Simulation summary

DD-RSH-CAM gives interstitial C in 2H-MoSe2 (P63/mmc) a nearest-neighbour C–Se distance, charge state 0 of 1.81 angstrom, a nearest-neighbour C–Se distance, charge state -1 of 1.83 angstrom and a nearest-neighbour C–Se distance, charge state -2 of 1.85 angstrom. DD-RSH-CAM gives a carbon-on-zinc substitution in zinc selenide (remark: this charge state isn't settled) a nearest-neighbour C–Se distance, charge state +2 of 2.02 angstrom, a carbon displacement from the lattice site in the +2 charge state of 0.02 angstrom, a nearest-neighbour C–Se distance, charge state +1 of 1.95 angstrom, a carbon displacement from the lattice site in the +1 charge state of 0.42 angstrom, a nearest-neighbour C–Se distance, charge state 0 of 2.19 angstrom and a carbon displacement from the lattice site in the 0 charge state of 0.05 angstrom. r2SCAN+rVV10 predicts that a carbon-on-germanium substitution in cristobalite-like germanium diselenide (I4̄2d, tetragonal) has a nearest-neighbour C–Se distance, charge state 0 of 1.98 angstrom, a carbon displacement from the lattice site in the 0 charge state of 0.03 angstrom, a nearest-neighbour C–Se distance, charge state -2 of 1.99 angstrom and a carbon displacement from the lattice site in the -2 charge state of 0.02 angstrom. DD-RSH-CAM predicts that a carbon-on-selenium substitution in cadmoselite (cadmium selenide) has a nearest-neighbour C–Se distance, charge state +3 of 1.73 angstrom, a carbon displacement from the lattice site in the +3 charge state of 0.43 angstrom, a nearest-neighbour C–Se distance, charge state +2 of 1.83 angstrom, a carbon displacement from the lattice site in the +2 charge state of 2.49 angstrom, a nearest-neighbour C–Cd distance, charge state 0 of 2.30 angstrom and a carbon displacement from the lattice site in the 0 charge state of 0.04 angstrom.